DFT results

Crystal	Space group	Case	Method	Remark	¹⁷O principal hyperfine coupling constant (smallest in magnitude) [MHz]	Intermediate-magnitude principal value of the ¹⁷O hyperfine tensor [MHz]	¹⁷O HFC principal value Aii (greatest in magnitude) [MHz]	Core contribution to the ¹⁷O Fermi contact term [MHz]
polar orthorhombic HfO2	Pca2_1, #29	vacancy on the O sublattice next to Mg on the Hf site, charge -1, spin 1/2, on the O site with 3 Hf at a mean 2.10 Å, about C1 symmetry, nucleus: O with 4 Hf at 2.06 to 2.25 Å, 5.46 Å from the atom with the most spin	hybrid DFT (HSE06)	the electron may be partly the host's own	-10.2	-10.3	-15.1	1.03